DFT results

| crystal | space group | functional | result |
|---|---|---|---|
| ZrCd | P4/mmm | r2SCAN | incompressibility 89 GPa |
| Li7Ge2O6F3 | Cmc21 | r2SCANh | magnetic moment per atom 0.00 Bohr magnetons per atom |
| monoclinic Sr2SbTeI5 | C2/m, monoclinic | HSE06 | calculated minimum direct energy gap 1.87 eV |
| monoclinic Ni3PbO6 | C2/m, monoclinic | r2SCAN | magnetic moment per atom 0.00 Bohr magnetons per atom |
| orthorhombic SnBrCl | Pnma, orthorhombic | r2SCAN+rVV10 | formation energy per atom -1.04 eV/atom |
| sodalite-type Al6Sr4O12S | - | diffusion Monte Carlo on cohesion (with LDA's fixed nodes, against r2SCAN) | diffusion Monte Carlo correction to the cohesive energy -0.05 eV/atom |
| NaAlGe | P4/nmm | r2SCAN | formation energy per atom -0.26 eV/atom |
| K2Tl8Se5 | P1 | HSE06 | calculated minimum direct energy gap 0.78 eV |